DFT results

Calculations on tetragonal perovskite strontium hafnate (under uniaxial strain of +1.5% in the [110] direction, other dimensions fixed) with DFT-r2SCAN (remark: doubtful: two programs disagree under PBEsol) yield a hole conductivity effective mass (directional harmonic mean) of 2.163 m₀. With DFT-PBEsol, we obtain for NO3Sr2Ta (No. 71) (under 6 GPa pressure) a hole conductivity effective mass (directional harmonic mean) of 0.322 m₀. With vdW-DF-cx, we obtain for GeIn2S4 (No. 12) a hole conductivity effective mass (directional harmonic mean) of 0.362 m₀. Calculations on C4H6O2 (No. 43) (under 4 GPa pressure) with optPBE-vdW (remark: doubtful) yield a hole conductivity effective mass (directional harmonic mean) of 3.676 m₀. With r²SCAN+D3(BJ), we obtain for MgSn2O3 (C2/m) a hole conductivity effective mass (directional harmonic mean) of 1.106 m₀. Calculations on C10H6I2N2O4 (P-1) with mBEEF yield a hole conductivity effective mass (directional harmonic mean) of 3.955 m₀. Calculations on C10H6Se2 (No. 2) (cell parameters taken from C10H6S2) with r²SCAN+D3(BJ) (remark: doubtful) yield a hole conductivity effective mass (directional harmonic mean) of 1.888 m₀. With DFT-PBEsol, we obtain for ordered Ta1.5Nb0.5O3 (No. 2) (uniaxial [100] strain of -1.2%) a hole conductivity effective mass (directional harmonic mean) of 2.611 m₀, a strain-induced change in total energy of 1.661 meV per atom and a uniaxial stress (tension positive) of -3.068 GPa.